Calculated properties

* HfF4(100) with one added HfF4 unit, reaction Hf* + 4 F* + 3 Sn(acac)2(g) → HfF(acac)3(g) + 3 SnF(acac)(g) at the added Hf atom (originally bonded to 6 F), 1.52 nm² slab cell: HSE06-D3(BJ)//r2SCAN+rVV10 (remark: r2SCAN+rVV10 missed its lab check on which materials etch) overall reaction energy per atom removed 0.76 eV
* α-AlF3(01-12) with one extra AlF3 formula unit, reaction Al* + 3 F* + 2 Sn(acac)2(g) → AlF(acac)2(g) + 2 SnF(acac)(g) at the added Al atom (originally bonded to 5 F), 1.92 nm² slab cell: ωB97M-V//r2SCAN+rVV10 (remark: r2SCAN+rVV10 missed its lab check on which materials etch) overall reaction energy per atom removed 1.84 eV
* unmodified α-Al2O3(0001) surface, reaction Al* + 3 CF3COOH(g) → Al vacancy holding 3 H + Al(CF3COO)3(g) at a top Al atom (originally bonded to 3 O), 1.37 nm² slab cell: HSE06-D3(BJ)//r2SCAN+rVV10 (remark: r2SCAN+rVV10 missed its lab check on which materials etch) overall reaction energy per atom removed -1.69 eV